Within r²SCAN+rVV10, CdMg2SeS2 (No. 36) is found to have a lattice thermal conductivity along the a axis at room temperature from the Boltzmann transport equation with r2SCAN of 5.55 W/(m·K), a κ_lat,b (300 K, BTE, r2SCAN) of 6.27 W/(m·K), a c-axis lattice thermal conductivity at room temperature from the Boltzmann transport equation with r2SCAN of 7.46 W/(m·K), a mean free path above which phonons carry half of the heat at room temperature (Boltzmann transport, r²SCAN) of 137.5 nm, a lattice contribution to the thermal conductivity at room temperature (directional average, single isotope per element, r2SCAN + BTE) of 6.58 W/(m·K) and a four-phonon contribution to the total scattering rate of heat-carrying phonons at room temperature (BTE, r2SCAN) of 13.6 %.

Within r²SCAN+D4, AlGeTe (R-3m) is found to have a lattice thermal conductivity along the a axis at room temperature from the Boltzmann transport equation with r2SCAN of 29.09 W/(m·K), a κ_lat,b (300 K, BTE, r2SCAN) of 29.09 W/(m·K), a c-axis lattice thermal conductivity at room temperature from the Boltzmann transport equation with r2SCAN of 1.73 W/(m·K), a four-phonon contribution to the total scattering rate of heat-carrying phonons at room temperature (BTE, r2SCAN) of 9.5 %, a mean free path above which phonons carry half of the heat at room temperature (Boltzmann transport, r²SCAN) of 111.3 nm and a lattice contribution to the thermal conductivity at room temperature (directional average, single isotope per element, r2SCAN + BTE) of 22.61 W/(m·K).

Ba4OF6 (No. 137) was studied in r²SCAN, where its lattice thermal conductivity along the a axis at room temperature from the Boltzmann transport equation with r2SCAN equals 4.31 W/(m·K), its κ_lat,b (300 K, BTE, r2SCAN) equals 4.31 W/(m·K), its c-axis lattice thermal conductivity at room temperature from the Boltzmann transport equation with r2SCAN equals 3.71 W/(m·K), its mean free path above which phonons carry half of the heat at room temperature (Boltzmann transport, r²SCAN) equals 53.7 nm, its lattice contribution to the thermal conductivity at room temperature (directional average, single isotope per element, r2SCAN + BTE) equals 4.12 W/(m·K) and its 4-phonon to total scattering rate ratio τ_4ph⁻¹/τ_tot⁻¹ for heat-carrying modes at room temperature (r2SCAN) equals 5.87 %.

Cd2SeS (No. 156) was studied in r²SCAN, where its lattice thermal conductivity along the a axis at room temperature from the Boltzmann transport equation with r2SCAN equals 8.22 W/(m·K), its κ_lat,b (300 K, BTE, r2SCAN) equals 8.22 W/(m·K), its c-axis lattice thermal conductivity at room temperature from the Boltzmann transport equation with r2SCAN equals 8.12 W/(m·K), its mean free path above which phonons carry half of the heat at room temperature (Boltzmann transport, r²SCAN) equals 211.6 nm, its lattice contribution to the thermal conductivity at room temperature (directional average, single isotope per element, r2SCAN + BTE) equals 8.40 W/(m·K) and its four-phonon contribution to the total scattering rate of heat-carrying phonons at room temperature (BTE, r2SCAN) equals 36.5 %.

Within r²SCAN, Cr4GaCuTe8 (No. 216) (remark: without scattering by electrons or spins; metallic, and in good metals electrons carry most of the heat; the lattice part leaves out scattering by electrons, so may be too high) is found to have a lattice thermal conductivity along the a axis at room temperature from the Boltzmann transport equation with r2SCAN of 8.22 W/(m·K), a κ_lat,b (300 K, BTE, r2SCAN) of 8.22 W/(m·K), a c-axis lattice thermal conductivity at room temperature from the Boltzmann transport equation with r2SCAN of 8.22 W/(m·K), a lattice contribution to the thermal conductivity at room temperature (directional average, single isotope per element, r2SCAN + BTE) of 8.41 W/(m·K) and a phonon thermal conductivity κ_ph in the direction where it is highest, from the Boltzmann equation with r2SCAN at room temperature of 8.22 W/(m·K).

Within r²SCAN, In5SnSb3Te (P1) (remark: without scattering by electrons) is found to have a lattice thermal conductivity along the a axis at room temperature from the Boltzmann transport equation with r2SCAN of 5.86 W/(m·K), a κ_lat,b (300 K, BTE, r2SCAN) of 5.93 W/(m·K), a c-axis lattice thermal conductivity at room temperature from the Boltzmann transport equation with r2SCAN of 5.85 W/(m·K), a lattice contribution to the thermal conductivity at room temperature (directional average, single isotope per element, r2SCAN + BTE) of 5.94 W/(m·K) and a phonon thermal conductivity κ_ph in the direction where it is highest, from the Boltzmann equation with r2SCAN at room temperature of 5.99 W/(m·K).

Within r²SCAN+rVV10, YCsTe4 (No. 125) is found to have a lattice thermal conductivity along the a axis at room temperature from the Boltzmann transport equation with r2SCAN of 1.45 W/(m·K), a κ_lat,b (300 K, BTE, r2SCAN) of 1.45 W/(m·K), a c-axis lattice thermal conductivity at room temperature from the Boltzmann transport equation with r2SCAN of 0.62 W/(m·K), a mean free path above which phonons carry half of the heat at room temperature (Boltzmann transport, r²SCAN) of 22.4 nm, a lattice contribution to the thermal conductivity at room temperature (directional average, single isotope per element, r2SCAN + BTE) of 1.18 W/(m·K) and a four-phonon contribution to the total scattering rate of heat-carrying phonons at room temperature (BTE, r2SCAN) of 7.1 %.

chalcopyrite CdSiAs2 (No. 122) was studied in r²SCAN, where its lattice thermal conductivity along the a axis at room temperature from the Boltzmann transport equation with r2SCAN equals 7.94 W/(m·K), its κ_lat,b (300 K, BTE, r2SCAN) equals 7.94 W/(m·K), its c-axis lattice thermal conductivity at room temperature from the Boltzmann transport equation with r2SCAN equals 7.08 W/(m·K), its mean free path above which phonons carry half of the heat at room temperature (Boltzmann transport, r²SCAN) equals 241.1 nm, its lattice contribution to the thermal conductivity at room temperature (directional average, single isotope per element, r2SCAN + BTE) equals 7.76 W/(m·K) and its four-phonon contribution to the total scattering rate of heat-carrying phonons at room temperature (BTE, r2SCAN) equals 13.8 %.

Within r²SCAN, Ga5CuTe8 (No. 111) is found to have a lattice thermal conductivity along the a axis at room temperature from the Boltzmann transport equation with r2SCAN of 5.05 W/(m·K), a κ_lat,b (300 K, BTE, r2SCAN) of 5.05 W/(m·K), a c-axis lattice thermal conductivity at room temperature from the Boltzmann transport equation with r2SCAN of 4.03 W/(m·K), a mean free path above which phonons carry half of the heat at room temperature (Boltzmann transport, r²SCAN) of 85.3 nm, a lattice contribution to the thermal conductivity at room temperature (directional average, single isotope per element, r2SCAN + BTE) of 4.80 W/(m·K) and a four-phonon contribution to the total scattering rate of heat-carrying phonons at room temperature (BTE, r2SCAN) of 8.3 %.

Within r²SCAN+rVV10, Mg2HgCdSe4 (I-42m) is found to have a lattice thermal conductivity along the a axis at room temperature from the Boltzmann transport equation with r2SCAN of 2.21 W/(m·K), a κ_lat,b (300 K, BTE, r2SCAN) of 2.21 W/(m·K), a c-axis lattice thermal conductivity at room temperature from the Boltzmann transport equation with r2SCAN of 1.28 W/(m·K), a mean free path above which phonons carry half of the heat at room temperature (Boltzmann transport, r²SCAN) of 14.8 nm, a lattice contribution to the thermal conductivity at room temperature (directional average, single isotope per element, r2SCAN + BTE) of 1.93 W/(m·K) and a four-phonon contribution to the total scattering rate of heat-carrying phonons at room temperature (BTE, r2SCAN) of 27.0 %.

Within r²SCAN, Cr2MgSe4 (No. 227) (remark: without scattering by spins) is found to have a lattice thermal conductivity along the a axis at room temperature from the Boltzmann transport equation with r2SCAN of 13.01 W/(m·K), a κ_lat,b (300 K, BTE, r2SCAN) of 13.01 W/(m·K), a c-axis lattice thermal conductivity at room temperature from the Boltzmann transport equation with r2SCAN of 13.01 W/(m·K), a lattice contribution to the thermal conductivity at room temperature (directional average, single isotope per element, r2SCAN + BTE) of 13.48 W/(m·K) and a phonon thermal conductivity κ_ph in the direction where it is highest, from the Boltzmann equation with r2SCAN at room temperature of 13.01 W/(m·K).

Si2Te (No. 63) was studied in r²SCAN+rVV10 (remark: without scattering by electrons), where its lattice thermal conductivity along the a axis at room temperature from the Boltzmann transport equation with r2SCAN equals 25.46 W/(m·K), its κ_lat,b (300 K, BTE, r2SCAN) equals 1.30 W/(m·K), its c-axis lattice thermal conductivity at room temperature from the Boltzmann transport equation with r2SCAN equals 17.58 W/(m·K), its lattice contribution to the thermal conductivity at room temperature (directional average, single isotope per element, r2SCAN + BTE) equals 16.04 W/(m·K) and its phonon thermal conductivity κ_ph in the direction where it is highest, from the Boltzmann equation with r2SCAN at room temperature equals 25.46 W/(m·K).

Ca2CdSe3 (Cc) was studied in r²SCAN+rVV10, where its lattice thermal conductivity along the a axis at room temperature from the Boltzmann transport equation with r2SCAN equals 1.82 W/(m·K), its κ_lat,b (300 K, BTE, r2SCAN) equals 1.56 W/(m·K), its c-axis lattice thermal conductivity at room temperature from the Boltzmann transport equation with r2SCAN equals 1.90 W/(m·K), its mean free path above which phonons carry half of the heat at room temperature (Boltzmann transport, r²SCAN) equals 11.2 nm, its lattice contribution to the thermal conductivity at room temperature (directional average, single isotope per element, r2SCAN + BTE) equals 1.77 W/(m·K) and its four-phonon contribution to the total scattering rate of heat-carrying phonons at room temperature (BTE, r2SCAN) equals 16.0 %.

Sr2In2SnS7 (P21/m) was studied in r²SCAN+rVV10, where its lattice thermal conductivity along the a axis at room temperature from the Boltzmann transport equation with r2SCAN equals 1.80 W/(m·K), its κ_lat,b (300 K, BTE, r2SCAN) equals 3.34 W/(m·K), its c-axis lattice thermal conductivity at room temperature from the Boltzmann transport equation with r2SCAN equals 1.56 W/(m·K), its mean free path above which phonons carry half of the heat at room temperature (Boltzmann transport, r²SCAN) equals 30.7 nm, its lattice contribution to the thermal conductivity at room temperature (directional average, single isotope per element, r2SCAN + BTE) equals 2.22 W/(m·K) and its four-phonon contribution to the total scattering rate of heat-carrying phonons at room temperature (BTE, r2SCAN) equals 5.9 %.

BaLu2O4 (Cmcm) was studied in r²SCAN, where its lattice thermal conductivity along the a axis at room temperature from the Boltzmann transport equation with r2SCAN equals 10.08 W/(m·K), its κ_lat,b (300 K, BTE, r2SCAN) equals 6.30 W/(m·K), its c-axis lattice thermal conductivity at room temperature from the Boltzmann transport equation with r2SCAN equals 6.07 W/(m·K), its mean free path above which phonons carry half of the heat at room temperature (Boltzmann transport, r²SCAN) equals 27.4 nm, its lattice contribution to the thermal conductivity at room temperature (directional average, single isotope per element, r2SCAN + BTE) equals 7.50 W/(m·K) and its four-phonon contribution to the total scattering rate of heat-carrying phonons at room temperature (BTE, r2SCAN) equals 6.7 %.

Within r²SCAN, CaGeO3 perovskite (No. 62) is found to have a lattice thermal conductivity along the a axis at room temperature from the Boltzmann transport equation with r2SCAN of 8.83 W/(m·K), a κ_lat,b (300 K, BTE, r2SCAN) of 9.29 W/(m·K), a c-axis lattice thermal conductivity at room temperature from the Boltzmann transport equation with r2SCAN of 8.39 W/(m·K), a mean free path above which phonons carry half of the heat at room temperature (Boltzmann transport, r²SCAN) of 31.6 nm, a lattice contribution to the thermal conductivity at room temperature (directional average, single isotope per element, r2SCAN + BTE) of 8.94 W/(m·K) and a four-phonon contribution to the total scattering rate of heat-carrying phonons at room temperature (BTE, r2SCAN) of 6.5 %.